Lu9Al3O2 [P-3m1] was studied in PET-OMat-S (machine-learned potential), where its elastic constant C44 equals 42.38 GPa, its polycrystalline Poisson's ratio ν (Hill average) equals 0.243, its polycrystalline longitudinal elastic wave velocity vl equals 3.780 km/s, its transverse sound velocity vt of the polycrystalline aggregate equals 2.203 km/s and its θD from elastic constants equals 262.7 K.
ScNiCr2O6 [R3] was studied in PBEsol, where its magnetic moment equals 0.30 Bohr magnetons per atom.
Within PBE0-1/3, Li3AsO4 [P-43n] (+3% biaxial strain parallel to (001), zero out-of-plane strain) is found to have a strong optical absorption onset E_onset at 10 μm⁻¹ of 8.189 eV, a power reflection coefficient at 589 nm of 5.155 %, a refractive index n (λ = 589 nm) of 1.587, an absorption index k at 589 nm of 0.000, a refractive index n (λ = 193 nm) of 1.736 and an absorption index k at 193 nm of 0.000.
Within r2SCAN+D3(BJ), V3Te2Se4 [Cm] (ε_[010] = -2%, uniaxial) is found to have a longest Te bond length in the first coordination shell of 2.770 Å and a mean transverse normal strain of 0.713 %.